Within r2SCAN, intermetallic Fe3Ni4Zn (space group Pmmm) is found to have a permittivity at 633 nm (ε1) of -5.9 and a permittivity at 633 nm (ε2) of 24.

Within r2SCAN shifted to the HSE06 gap, LiSrLuS3 (space group C2/m) is found to have a refractive index at 589 nm (at 5° from c) of 2.31, a refractive index at 589 nm (nearly perpendicular to the bc plane) of 2.37 and a refractive index at 589 nm (along b) of 2.38.

the cesium strontium holmium chloride CsSrHoCl6 (space group P312) was studied in r2SCAN+rVV10, where its mean Bader basin volume (Cs) equals 39.9 Å³, its mean Bader basin volume (Sr) equals 19.0 Å³, its mean Bader basin volume (Ho) equals 14.7 Å³ and its mean Bader basin volume (Cl) equals 37.1 Å³.

intermetallic ZnGa5Bi (space group P4/mmm) was studied in r2SCAN, where its nearest neighbours (Ga–Ga) equals 2.85 Å, its nearest neighbours (Zn–Ga) equals 2.85 Å and its nearest neighbours (Ga–Bi) equals 3.08 Å.

intermetallic CaPd2Zn (space group R-3m) was studied in r2SCAN, where its states at the Fermi level per eV per atom of its element (Ca 3d) equals 0.27, its states at the Fermi level per eV per atom of its element (Pd 4d) equals 0.15 and its states at the Fermi level per eV per atom of its element (Zn 3d) equals 0.010.

The 193Ir Mössbauer spectrum of Fe2IrPt (space group I4/mmm) was studied in r2SCAN, where its isomer shift against Ir metal (Ir) equals 0.30 mm/s.

Within r2SCAN+rVV10, CsSbS6 (space group P21/c) is found to have a bulk over shear modulus of 1.84, a longitudinal sound speed of 2.84 km/s, a transverse sound speed of 1.60 km/s, a mean sound speed of 1.78 km/s, a Debye temperature of 173 K and a minimum lattice thermal conductivity of 0.36 W/(m K).

Within r2SCAN, intermetallic ZrTa3Ni2 (space group Fmm2) is found to have a width of hyperbolic range of 0.00 eV and a mean interband ε2 from 800 to 2500 nm of 57.

the rhodium vanadium sulfide RhV3S8 (space group C2) was studied in r2SCAN+rVV10, where its mean Bader charge (Rh) equals 0.51 e, its mean Bader charge (V) equals 1.57 e and its mean Bader charge (S) equals -0.65 e.

CuAlSeS (space group Cc) was studied in r2SCAN shifted to the HSE06 gap, where its refractive index at long wavelengths equals 2.45, its electronic permittivity equals 6.00, its refractive index at 589 nm equals 2.59, its birefringence at long wavelengths equals 0.040, its birefringence at 589 nm equals 0.046 and its onset of direct absorption at 1 per μm equals 2.89 eV.

Within r2SCAN, the strontium titanium ruthenium oxide Sr2TiRuO6 (space group I4/m) is found to have a density of 5.82 g/cm³.

Within r2SCAN+rVV10, the rubidium sodium scandium chloride RbNa2ScCl6 (space group C2) is found to have a mean Bader charge (Rb) of 0.89 e, a mean Bader charge (Na) of 0.88 e, a mean Bader charge (Sc) of 2.03 e and a mean Bader charge (Cl) of -0.78 e.

Within r2SCAN, Sr2Ge3O8 (space group P21/c) is found to have an energy above hull of 33 meV/atom, a cohesive energy of 5.25 eV/atom and a density of 4.37 g/cm³.

KCrP2Se4S3 (space group C2) was studied in r2SCAN+rVV10, where its field gradient Vzz (K) equals -1.39 ×10²¹ V/m², its field gradient's asymmetry (K) equals 0.92, its quadrupole coupling size (K) equals 2.03 MHz, its highest NQR line (K) equals 1.15 MHz, its field gradient Vzz (Cr) equals -1.37 ×10²¹ V/m² and its field gradient's asymmetry (Cr) equals 0.04.

Y2IrSi (space group Amm2) was studied in r2SCAN, where its states at the Fermi level equals 0.57 per eV per atom.

Within r2SCAN, SrCd3O4 (space group Cmmm) is found to have a nearest neighbours (Cd–O) of 2.34 Å and a nearest neighbours (Sr–O) of 2.46 Å.